First-principles data

Q: What does r²SCAN+rVV10//rev-vdW-DF2 give for the reaction Ta(N(CH3)2)3N* → Ta(N(CH3)2)2N* + N(CH3)2* on N-terminated ε-TaN(10-11) (remark: this method puts whole depositions too far uphill)?
A: The reaction energy (each species adsorbed separately) is -1.12 eV.

Q: What does r²SCAN with semicore states give for an O atom (bonded to 4 In at 2.05 to 2.33 Å) in amorphous mixed oxide of indium, gallium and zinc in the atomic proportions 2:2:1 (sample 6, generated by quenching, no defect introduced) (remark: such values missed their lab check; a learned potential made the glass)?
A: The quadrupole coupling C_Q of ¹⁷O is 2.22 MHz.